DFT results

Compound & Symmetry & Case & Method & Remark & Result \\
\hline
V2SiO4 & Pnma & - & r2SCAN+U & - & V root mean square displacement (1D RMSD) at 0 K 0.040 angstrom; Si root mean square displacement (1D RMSD) at 0 K 0.040 angstrom; O root mean square displacement (1D RMSD) at 0 K 0.052 angstrom \\
MgSiO3 & Pbcn & at 300 K & r2SCAN & - & cubic-to-harmonic force ratio in percent at classical thermal displacements 13; percentage share of four-phonon interactions in the scattering of heat-conducting phonons 8; tunnelling contribution as a percentage of thermal conductivity 16 \\
Be3ZnKF9 & P-6c2 & - & r2SCAN & signs depend on the cell's orientation & piezoelectric strain coefficient d22 1.2 pC/N \\
Pt2GdSi2 & P4/nmm & - & r2SCAN & - & percent change in lattice parameter a per 1% change in volume 0.39; Δc/c (%) per 1% ΔV/V 0.22 \\
Mg2BiYO6 & R3 & - & r2SCAN & - & εs 13 \\
niobium trisulfide-HP & - & - & r2SCAN+rVV10 & - & vib. free energy (50 K) 48 meV per atom; vib. free energy (100 K) 46 meV per atom; vib. free energy (200 K) 35 meV per atom; vib. free energy (298 K) 15 meV per atom; vib. free energy (600 K) -86 meV per atom; vib. free energy (1000 K) -279 meV per atom \\
orthorhombic AgCsCl2 & - & - & r2SCAN+rVV10 & - & √⟨u_a²⟩ of Cl at 298 K 0.164 angstrom; root mean square displacement (RMSD) of Cl along the crystallographic b axis at 298 K 0.164 angstrom; rms displacement of Cl along c at 298 K 0.154 angstrom \\
CrAuS2 & R-3m & 300 K & r2SCAN & - & phonon frequency below which 50% of the heat is carried 60 cm⁻¹; phonon frequency below which 90% of the heat is carried 175 cm⁻¹ \\